Computed values

RPBE//rev-vdW-DF2 gives cyclo[CCCH2CH2CCHCH2CH2]* on Ir(100) (remark: the same calculation in rev-vdW-DF2 missed its lab check) a formation energy relative to CH4(g) and H2(g) of 8.83 eV.